First-principles data

HSE06+D3 run on BrO₅ScZr₂ (P2₁/m, no. 11) finished: net magnetic moment μ = 0.00 Bohr magnetons per atom
a learned potential, quasi-harmonic to first order, on a structure that the potential relaxed and DFT didn't run on HoPdPt4 (F-43m) finished: thermal expansion coefficient along the c axis at room temperature from a machine-learned potential = 9.7 ×10⁻⁶ K⁻¹
a symmetry test for piezoelectricity run on double perovskite Ca₂NbO₆Sc finished: highest thin-film figure of merit for energy harvesting (e31,f²/ε) = 0.0 GPa, hydrostatic charge constant (d_h) = 0.0 pC/N, maximum shear piezoelectric coefficient = 0.0 pC/N, max. thickness-shear k² = 0.0 %
HSE06 hybrid DFT run on AcTe₂Tl (I4₁/amd, no. 141) finished: computed minimum direct energy gap = 2.00 eV
GGA-PBEsol run on chalcopyrite AlCuTe₂ finished: mean relative phonon linewidth at room temperature (BTE, PBEsol) = 1.0 %, lowest directional κ_L at room temperature from the PBEsol phonon Boltzmann transport equation = 11.53 W/m·K, ratio of κ_ph in the most conductive direction to that in the least conductive (300 K, Boltzmann equation, PBEsol) = 1.02, maximum directional κ_lat at room temperature from the phonon BTE with PBEsol force constants = 11.78 W/m·K, PBEsol BTE phonon MFP at 50% thermal conductivity accumulation at room temperature = 266.5 nm, average lattice thermal conductivity of the isotopically pure crystal at room temperature (BTE, PBEsol) = 11.95 W/m·K
r2SCAN meta-GGA run on ordered Zr₀.₅Ti₁.₅As (I4/mmm, no. 139) finished: minimum over directions of the r2SCAN phonon-limited resistivity ρ at room temperature = 20.84 uOhm cm, ratio of the largest to the smallest principal resistivity calculated with r2SCAN = 5.34, phonon-limited resistivity at 77 K from the Ziman formula (r2SCAN) = 3.16 uOhm cm, phonon-limited temperature coefficient of resistivity α (r2SCAN, 300 K) = 0.387 % per K, Drude momentum relaxation time at room temperature calculated with r²SCAN = 14.7 fs, unscreened plasma frequency ω_p from the r²SCAN functional = 3.42 eV
r2SCAN meta-GGA run on AlGaY (P6̄m2, no. 187) finished: ρ(300 K) = 21.5 uOhm cm
r2SCAN meta-GGA run on B33 AlZr finished: mass density = 5.00 g/cm3, energy relative to competing phases = 22 meV per atom, cohesive energy per atom = 5.16 eV/atom, electronic DOS g(E_F) = 0.58 per eV per atom; vs experiment: density 5.022 g/cm³ (X-ray density)